BiTeF in P63mc; DFT-PBEsol; electron effective mass: 0.27 mₑ